At the GGA-PBE level, 24R-carborundum (+0.8% equibiaxial strain in (101̄0)) shows a strain component in the direction normal to (101̄0) of -0.252 %.
At the GGA-PBE level, ScAlN2 in R-3m (+2.4% biaxial strain in the (10-10) plane) shows a strain component in the direction normal to (101̄0) of -1.168 %.
According to GGA-PBE, Li₄Au₂GaPb in R3m (-2% equibiaxial strain in (101̄0)) has a strain component in the direction normal to (101̄0) of 2.127 %.
At the GGA-PBE level, NaLiSb₂F₁₂ in R3̄m (-0.8% equibiaxial strain in (101̄0)) shows a strain component in the direction normal to (101̄0) of 0.930 %.
According to r2SCAN meta-GGA, potassium lutetium sulfide in R3̄m (+1.5% equibiaxial strain in (101̄0)) has a strain component in the direction normal to (101̄0) of -0.797 %.
At the GGA-PBEsol level, In₄P₃As in R3̄m (-2.4% equibiaxial strain in (101̄0)) shows a strain component in the direction normal to (101̄0) of 2.306 %.
At the GGA-PBEsol level, WMoB₄ in R3̄m (-1.5% equibiaxial strain in (101̄0)) shows a strain component in the direction normal to (101̄0) of 0.820 %.
According to GGA-PBE, Co₄NiSi₁₀ in R3̄m (-3% equibiaxial strain in (101̄0)) has a strain component in the direction normal to (101̄0) of 2.816 %.
At the GGA-PBEsol level, Ga₅Al₃P₄As₄ in R3m (+2% equibiaxial strain in (101̄0)) shows a strain component in the direction normal to (101̄0) of -1.196 %.
According to GGA-PBEsol, Mg₃ZnO₄ in R3̄m (-2.25% equibiaxial strain in (101̄0)) (remark: doubtful) has a strain component in the direction normal to (101̄0) of 1.271 %.